First-principles data

Crystal	Case	Functional	Remark	Result
isolated As⁰–Sn⁰ atom pair	lowest electronic state found, classical scattering by the repulsive part of the potential, by centre-of-mass energy	scalar-relativistic PBE0	not checked against measurements	momentum-transfer cross section at 100 eV 4.64 Å²; momentum-transfer cross section at 300 eV 2.98 Å²; momentum-transfer cross section at 1000 eV 1.68 Å²; momentum-transfer cross section at 3000 eV 0.874 Å²
isolated Br⁰–Ag⁰ atom pair	lowest electronic state found, classical scattering by the repulsive part of the potential, by centre-of-mass energy	scalar-relativistic Hartree-Fock	not checked against measurements	momentum-transfer cross section at 100 eV 4.64 Å²; momentum-transfer cross section at 300 eV 3.00 Å²; momentum-transfer cross section at 1000 eV 1.69 Å²; momentum-transfer cross section at 3000 eV 0.876 Å²
isolated Cu⁰–Sb⁰ atom pair	lowest electronic state found, classical scattering by the repulsive part of the potential, by centre-of-mass energy	scalar-relativistic CCSD(T)	not checked against measurements	momentum-transfer cross section at 100 eV 4.36 Å²; momentum-transfer cross section at 300 eV 2.82 Å²
an isolated pair of neutral Ni and I atoms	lowest electronic state found, classical scattering by the repulsive part of the potential, by centre-of-mass energy	scalar-relativistic CCSD(T)	not checked against measurements	momentum-transfer cross section at 100 eV 4.32 Å²
isolated F⁰–Tc⁰ atom pair	lowest electronic state found, classical scattering by the repulsive part of the potential, by centre-of-mass energy	scalar-relativistic PBE0	not checked against measurements	momentum-transfer cross section at 100 eV 2.65 Å²; momentum-transfer cross section at 300 eV 1.63 Å²; momentum-transfer cross section at 1000 eV 0.854 Å²; momentum-transfer cross section at 3000 eV 0.393 Å²
isolated Sc⁰–Se⁰ atom pair	lowest electronic state found, classical scattering by the repulsive part of the potential, by centre-of-mass energy	scalar-relativistic MP2	not checked against measurements; less sure, as one determinant describes the pair poorly	momentum-transfer cross section at 100 eV 3.98 Å²; momentum-transfer cross section at 300 eV 2.37 Å²; momentum-transfer cross section at 1000 eV 1.17 Å²; momentum-transfer cross section at 3000 eV 0.578 Å²
isolated Ga⁰–Tc⁰ atom pair	lowest electronic state found, classical scattering by the repulsive part of the potential, by centre-of-mass energy	scalar-relativistic MP2	not checked against measurements	momentum-transfer cross section at 100 eV 4.21 Å²; momentum-transfer cross section at 300 eV 2.63 Å²; momentum-transfer cross section at 1000 eV 1.44 Å²; momentum-transfer cross section at 3000 eV 0.785 Å²
isolated He⁰–Cr⁰ atom pair	lowest electronic state found, classical scattering by the repulsive part of the potential, by centre-of-mass energy	scalar-relativistic CCSD(T)	not checked against measurements	momentum-transfer cross section at 100 eV 1.22 Å²; momentum-transfer cross section at 300 eV 0.568 Å²; momentum-transfer cross section at 1000 eV 0.219 Å²; momentum-transfer cross section at 3000 eV 0.0722 Å²
isolated Ne⁰–Re⁰ atom pair	lowest electronic state found, classical scattering by the repulsive part of the potential, by centre-of-mass energy	scalar-relativistic MP2	not checked against measurements	momentum-transfer cross section at 100 eV 3.33 Å²; momentum-transfer cross section at 300 eV 1.97 Å²
isolated N⁰–Kr⁰ atom pair	lowest electronic state found, classical scattering by the repulsive part of the potential, by centre-of-mass energy	scalar-relativistic MP2	not checked against measurements	momentum-transfer cross section at 100 eV 2.59 Å²; momentum-transfer cross section at 300 eV 1.51 Å²
an isolated pair of neutral P and V atoms	lowest electronic state found, classical scattering by the repulsive part of the potential, by centre-of-mass energy	scalar-relativistic LDA	not checked against measurements	momentum-transfer cross section at 100 eV 3.03 Å²; momentum-transfer cross section at 300 eV 1.84 Å²; momentum-transfer cross section at 1000 eV 0.851 Å²; momentum-transfer cross section at 3000 eV 0.380 Å²
isolated Be⁰–Sb⁰ atom pair	lowest electronic state found, classical scattering by the repulsive part of the potential, by centre-of-mass energy	scalar-relativistic CCSD(T)	not checked against measurements	momentum-transfer cross section at 100 eV 2.53 Å²; momentum-transfer cross section at 300 eV 1.37 Å²; momentum-transfer cross section at 1000 eV 0.604 Å²; momentum-transfer cross section at 3000 eV 0.248 Å²
isolated Cr⁰–Xe⁰ atom pair	lowest electronic state found, classical scattering by the repulsive part of the potential, by centre-of-mass energy	scalar-relativistic CCSD(T)	not checked against measurements; less sure, as one determinant describes the pair poorly	momentum-transfer cross section at 100 eV 4.79 Å²; momentum-transfer cross section at 300 eV 2.92 Å²; momentum-transfer cross section at 1000 eV 1.51 Å²; momentum-transfer cross section at 3000 eV 0.784 Å²
isolated Tc⁰–Pd⁰ atom pair	lowest electronic state found, classical scattering by the repulsive part of the potential, by centre-of-mass energy	scalar-relativistic CCSD(T)	not checked against measurements; less sure, as one determinant describes the pair poorly	momentum-transfer cross section at 100 eV 4.59 Å²; momentum-transfer cross section at 300 eV 3.05 Å²; momentum-transfer cross section at 1000 eV 1.80 Å²; momentum-transfer cross section at 3000 eV 0.982 Å²
isolated Cr⁰–Pt⁰ atom pair	lowest electronic state found, classical scattering by the repulsive part of the potential, by centre-of-mass energy	scalar-relativistic ωB97M-V	not checked against measurements	momentum-transfer cross section at 100 eV 4.14 Å²; momentum-transfer cross section at 300 eV 2.70 Å²; momentum-transfer cross section at 1000 eV 1.57 Å²; momentum-transfer cross section at 3000 eV 0.861 Å²
isolated C⁰–In⁰ atom pair	lowest electronic state found, classical scattering by the repulsive part of the potential, by centre-of-mass energy	scalar-relativistic MP2	not checked against measurements	momentum-transfer cross section at 100 eV 2.67 Å²; momentum-transfer cross section at 300 eV 1.53 Å²; momentum-transfer cross section at 1000 eV 0.748 Å²; momentum-transfer cross section at 3000 eV 0.325 Å²
isolated O⁰–Ne⁰ atom pair	lowest electronic state found, classical scattering by the repulsive part of the potential, by centre-of-mass energy	scalar-relativistic MP2	not checked against measurements	momentum-transfer cross section at 100 eV 1.49 Å²; momentum-transfer cross section at 300 eV 0.816 Å²; momentum-transfer cross section at 1000 eV 0.354 Å²; momentum-transfer cross section at 3000 eV 0.127 Å²
isolated Pd⁰–Xe⁰ atom pair	lowest electronic state found, classical scattering by the repulsive part of the potential, by centre-of-mass energy	scalar-relativistic LDA	not checked against measurements	momentum-transfer cross section at 100 eV 5.31 Å²; momentum-transfer cross section at 300 eV 3.53 Å²; momentum-transfer cross section at 1000 eV 2.01 Å²; momentum-transfer cross section at 3000 eV 1.09 Å²
isolated Ar⁰–Pd⁰ atom pair	lowest electronic state found, classical scattering by the repulsive part of the potential, by centre-of-mass energy	scalar-relativistic LDA	not checked against measurements	momentum-transfer cross section at 100 eV 3.82 Å²; momentum-transfer cross section at 300 eV 2.38 Å²; momentum-transfer cross section at 1000 eV 1.30 Å²; momentum-transfer cross section at 3000 eV 0.636 Å²
isolated Ag⁰–Tl⁰ atom pair	lowest electronic state found, classical scattering by the repulsive part of the potential, by centre-of-mass energy	scalar-relativistic Hartree-Fock	not checked against measurements	momentum-transfer cross section at 100 eV 5.87 Å²; momentum-transfer cross section at 300 eV 3.83 Å²; momentum-transfer cross section at 1000 eV 2.19 Å²; momentum-transfer cross section at 3000 eV 1.23 Å²
isolated Cd⁰–Lu⁰ atom pair	lowest electronic state found, classical scattering by the repulsive part of the potential, by centre-of-mass energy	scalar-relativistic CCSD(T)	not checked against measurements	momentum-transfer cross section at 100 eV 5.26 Å²
isolated Ne⁰–Ba⁰ atom pair	lowest electronic state found, classical scattering by the repulsive part of the potential, by centre-of-mass energy	scalar-relativistic LDA	not checked against measurements; the basis may hold a barely bound electron too tightly	momentum-transfer cross section at 3000 eV 0.496 Å²
isolated Se⁰–Mo⁰ atom pair	lowest electronic state found, classical scattering by the repulsive part of the potential, by centre-of-mass energy	scalar-relativistic Hartree-Fock	not checked against measurements	momentum-transfer cross section at 100 eV 4.73 Å²; momentum-transfer cross section at 300 eV 2.92 Å²; momentum-transfer cross section at 1000 eV 1.53 Å²; momentum-transfer cross section at 3000 eV 0.817 Å²
isolated Na⁰–Sb⁰ atom pair	lowest electronic state found, classical scattering by the repulsive part of the potential, by centre-of-mass energy	scalar-relativistic CCSD(T)	not checked against measurements	momentum-transfer cross section at 100 eV 3.63 Å²; momentum-transfer cross section at 300 eV 2.20 Å²; momentum-transfer cross section at 1000 eV 1.08 Å²; momentum-transfer cross section at 3000 eV 0.508 Å²